Computed values

CrIrGa2 (Fm-3m), Ru substituting for Ir, 1 in 8 by PET-OMat-S (machine-learned potential) => substitutional energy 0.08 eV
Zr3Pt2PdAlIn2 (Amm2, No. 38) by MS-B86bl => volume per atom 18.8 Å³ per atom
Cd2ZnSeTe2 (Cm, No. 8), (010) surface plane, 6.6 Å thick film by DFT-LDA => valence band maximum below the vacuum level 5.51 eV
NaVO2F2 (P2_1, No. 4), Ta at the vanadium position, on 1 of 4 sublattice sites by r2SCAN+D3(BJ)-ATM => substitutional energy -1.86 eV